DFT results

When an In atom (bonded to 5 O at 2.13 to 2.20 Å) in a-InZnO (In:Zn = 1:2) (melt-quench model no. 6, without defects) is calculated with r²SCAN (remark: such values missed their lab check, which had only other elements; a learned potential made the glass), the quadrupole coupling C_Q of ¹¹⁵In is 248 MHz and the field-gradient asymmetry η is 0.45.